Simulation summary

Calculations on a vacuum-separated ZrO<sub>2</sub> (001) slab containing 6 cation planes and constructed from the non-centrosymmetric orthorhombic structure (space group Pca2_1) (polar axis c, with 2 HF taken up on each face per 27 Å² cell, faces named by its polarization as cut) with r²SCAN+rVV10 (remark: not checked against measurements; the film left that phase as it relaxed, and what it became depends on the search) yield an average Bader charge per cation in cation layer 1 from the P+ surface of 2.73 e, an average Bader charge per cation in cation layer 2 from the P+ surface of 2.68 e, an average Bader charge per cation in cation layer 3 from the P+ surface of 2.67 e, an average Bader charge per cation in cation layer 4 from the P+ surface of 2.67 e, an average Bader charge per cation in cation layer 5 from the P+ surface of 2.68 e and an average Bader charge per cation in cation layer 6 from the P+ surface of 2.73 e.